DFT results

[optB88-vdW] BaAu4In6 [#187] (remark: doubtful): electronic density of states near the Fermi level (within about 0.4 eV) = 0.383 states/eV per atom
[DFT (PBEsol)] Zr2Ta3Ge4 [#14]: average volume per atom = 17.1 Å^3/atom
[DFT (r2SCAN)] Zr3Pd5 [P4/mmm], (110) surface, 7.3 Å film: specific surface energy = 1.54 J/m2
[PBE0] Cu2FeSiSe4 [#42]: calculated maximum gap around the Fermi energy = 2.526 eV, calculated HOMO-LUMO gap = 2.526 eV, largest atomic spin magnetic moment = 3.459 μ_B
[LC-ωPBE] GeSiCSn [#24], Si_C⁰, 32-atom supercell: calculated maximum gap around the Fermi energy = 4.916 eV, calculated HOMO-LUMO gap = 4.916 eV
[r2SCAN+SOC] Ca2Rh3NiGa4 [#115], Rh_Ga⁰ (site 3 of 3), 30-atom supercell: electronic density of states near the Fermi level (within about 0.4 eV) = 0.470 states/eV per atom
[DFT (PBEsol)] MgPbSnSe3 [P3m1], neutral Mg-on-Sn antisite, 54-atom cell: calculated maximum gap around the Fermi energy = 0.373 eV, calculated HOMO-LUMO gap = 0.373 eV
[rVV10] ordered Ga2S1.5Te1.5 [#8]: average volume per atom = 26.3 Å^3/atom
[hybrid DFT (HSE06)] wolframite-type InVO4 [#13], Re_In, site fraction 1/4: calculated maximum gap around the Fermi energy = 1.163 eV, calculated HOMO-LUMO gap = 0.617 eV, total spin magnetic moment of the cell = 4 μ_B, largest atomic spin magnetic moment = 1.342 μ_B
[DFT (r2SCAN)] PtTe5 [#65], Sb_Pt, site fraction 1/6 (remark: doubtful): substitutional energy = 1.12 eV
[r2SCAN+SOC] Hf3NbN4 [#166], Bi_Nb, site fraction 1/4: electronic density of states near the Fermi level (within about 0.4 eV) = 0.309 states/eV per atom
[r2SCAN+SOC] (1 1 0)-oriented Pt4Cu surface [#87], thickness t = 4.3 Å (remark: doubtful: it includes the strain energy of another functional's geometry): specific surface energy = 2.32 J/m2
[DFT (PBEsol)] anatase (TiO2), Mg_Ti, site fraction 1/10: total spin magnetic moment of the cell = 1.997 μ_B, largest atomic spin magnetic moment = 0.171 μ_B
[DFT (r2SCAN)] Ti6Sn2O [P-3m1], (0001) surface, 18.9 Å film: calculated energy gap = 0.00 eV
[hybrid DFT (HSE06)] Ba2CuO2F2 [I4/mmm], neutral Cu vacancy, 35-atom cell, from the pure elements (remark: doubtful: it includes the strain energy of another functional's geometry): formation enthalpy = 1.00 eV
[rev-vdW-DF2] SnCdSe2 [#123]: electronic density of states near the Fermi level (within about 0.4 eV) = 0.192 states/eV per atom
[DFT (r2SCAN)] ordered Mg7In0.5Ga0.5 [#123], Va_Mg⁰ (site 3 of 5), 64-atom supercell (remark: doubtful): electronic density of states near the Fermi level (within about 0.4 eV) = 0.350 states/eV per atom
[DFT (r2SCAN)] Ni5Al3 [#55]: lattice parameter a = 4.944 Å, lattice parameter b = 9.791 Å, unit-cell edge length c = 3.747 Å, crystallographic density D_x = 6.855 g/cm3, mean nearest-neighbor separation = 2.417 Å, closest atom–atom distance = 2.381 Å [expt.: Ni5Al3 (Cmmm): density 6.7 g/cm³]
[r2SCAN+D3(BJ)+SOC] ordered Cd0.75Zn0.25S [#115], Hg_Cd (site 2 of 2), site fraction 1/12: substitutional energy = 1.13 eV
[DFT (r2SCAN)] (1 0 0)-oriented Sc2Si3 surface [#43], thickness t = 6.7 Å: mean nearest-neighbor separation = 2.539 Å, slab thickness d between the centres of the outermost atoms = 5.823 Å, closest atom–atom distance = 2.373 Å
[BLYP] Hf8Al2C3N3 [#164]: electronic density of states near the Fermi level (within about 0.4 eV) = 0.261 states/eV per atom
[optB88-vdW] Ga5SiP2As3Sb [#1], closely spaced dopants (remark: doubtful: it includes the strain energy of another functional's geometry): energy change ΔE on forming the pair from isolated defects = 0.026 eV
[hybrid DFT (HSE06)] Ti2NiAl3 [#194]: electronic density of states near the Fermi level (within about 0.4 eV) = 0.326 states/eV per atom, spin polarization P close to the Fermi level = -20.34 %, largest atomic spin magnetic moment = 1.158 μ_B
[SevenNet-l3i5 (machine-learned potential)] Fe4CoSb4 [#87]: B_0 = 72 GPa